calcium dichloride (CaCl2), two-dimensional (2D) nanosheet, bilayer, 0° twist, Cl atop Ca by PBE+D3(BJ) → E_vac − E_VBM 8.02 eV
tungsten disulphide (WS2), two-dimensional (2D) nanosheet, bilayer, 0° twist, S atop W by PBE+D3(BJ) (remark: doubtful) → E_vac − E_VBM 5.29 eV
Ga2TeSe, sheet, two layers, turned 180°, Te over Ga by r²SCAN+rVV10 (remark: doubtful) → E_vac − E_VBM 5.75 eV
WSeTe, two-dimensional (2D) nanosheet, 2L, θ = 0°, Te-over-hollow registry by PBE+D3(BJ) (remark: doubtful) → E_vac − E_VBM 5.26 eV
platinum(IV) selenide (PtSe2), two-dimensional (2D) nanosheet by PBE+D3(BJ) → E_vac − E_VBM 5.65 eV
MoTe2, sheet, two layers, parallel, Te over a hollow by DFT-LDA (remark: doubtful) → E_vac − E_VBM 5.00 eV
In2TeSe, two-dimensional (2D) nanosheet, bilayer, 0° twist, Se atop Te by optB88-vdW (remark: doubtful) → E_vac − E_VBM 4.56 eV
In2SeS, two-dimensional (2D) nanosheet, double layer, 180° relative rotation, Se facing a hollow of the other layer by r²SCAN+D3(BJ) (remark: doubtful) → E_vac − E_VBM 6.23 eV
WSSe, sheet, two layers, turned 180°, Se over S by DFT (PBE) (remark: doubtful) → E_vac − E_VBM 5.74 eV
bismuth trisulfide (Bi2S3), two-dimensional (2D) nanosheet, parallel-stacked bilayer, S on top of S by DFT-LDA → E_vac − E_VBM 6.43 eV
MnBi2Te4, two-dimensional (2D) nanosheet by vdW-DF-cx → E_vac − E_VBM 4.67 eV
GeSb2S4, two-dimensional (2D) nanosheet by rev-vdW-DF2 (remark: doubtful) → E_vac − E_VBM 5.25 eV
gallium monosulfide (GaS), two-dimensional (2D) nanosheet by LDA+SOC → E_vac − E_VBM 6.47 eV
hafnium(IV) selenide (HfSe2), two-dimensional (2D) nanosheet by PBE+D3(BJ) → E_vac − E_VBM 6.34 eV
tungsten(IV) selenide (WSe2), two-dimensional (2D) nanosheet by HSE06@PBE → E_vac − E_VBM 5.31 eV
Ga2SeS, two-dimensional (2D) nanosheet by HSE06 hybrid DFT (remark: doubtful) → E_vac − E_VBM 6.74 eV